Computed values

crystal; system; theory; remark; thermochemical threshold at 0 K [eV]
gas-phase dissociative ionization e⁻ + GeCl(NMe2) → Ge(NMe2)⁺ + Cl + 2 e⁻; -; PBE0-D3(BJ)//ωB97X-D3(BJ); not checked against measurements; 10.69
PtO⁺ formation from gas-phase PtOCl (e⁻ + PtOCl → PtO⁺ + Cl + 2e⁻); -; ωB97M-V//ωB97X-D3(BJ); "not checked against measurements; a ground state's spin is unsure; spin-contaminated"; 12.97
gas-phase dissociative electron attachment e⁻ + ScCl3(OMe2) → ScCl2(OMe2) + Cl⁻; -; B2GP-PLYP-D3(BJ)//ωB97X-D3(BJ); not checked against measurements; 1.81
CF₃⁻ + CF₂Br fragmentation channel in DEA to gaseous C₂F₅Br; parent molecule: bromopentafluoroethane; CCSD(T)//ωB97X-D3(BJ); not checked against measurements; 2.21
gas-phase ion-pair formation e⁻ + AlCl2(NEtMe) → AlCl2⁻ + NEtMe⁺ (rearranged) + e⁻; -; B2GP-PLYP-D3(BJ)//ωB97X-D3(BJ); not checked against measurements; 6.91
gas-phase dissociative electron attachment e⁻ + AlMe3(AsH3) → AlMe2(AsH3) + CH3⁻; -; r2SCAN-D4//ωB97X-D3(BJ); not checked against measurements; 3.35
the gas-phase ion-pair formation e⁻ + SbF4 → SbF3⁺ + F⁻ + e⁻; -; CCSD(T)//ωB97X-D3(BJ); not checked against measurements; 10.29
gas-phase dissociative electron attachment e⁻ + BMe2(OSiH3) → BMe2 + SiH3O⁻; -; PBE0-D3(BJ)//ωB97X-D3(BJ); not checked against measurements; 3.15
the gas-phase dissociative ionization e⁻ + Mo(C2Me2)(CO)4 → Mo(C2Me2)(CO)3⁺ + CO + 2 e⁻; C2Me2: 2-butyne; PBE0-D3(BJ)//ωB97X-D3(BJ); not checked against measurements; 8.92
the gas-phase dissociative ionization e⁻ + C3F8 → i-C3F7⁺ + F + 2 e⁻; parent molecule: octafluoropropane; r2SCAN-D4//ωB97X-D3(BJ); -; 14.85
gas-phase dissociative ionization e⁻ + InPhCl2 → InCl2⁺ + Ph + 2 e⁻; -; B2GP-PLYP-D3(BJ)//ωB97X-D3(BJ); not checked against measurements; 11.31
gas-phase dissociative ionization e⁻ + InMe2(dmp) → InMe(dmp)⁺ + CH3 + 2 e⁻; dmp: 3-dimethylaminopropyl; PBE0-D3(BJ)//ωB97X-D3(BJ); not checked against measurements; 7.58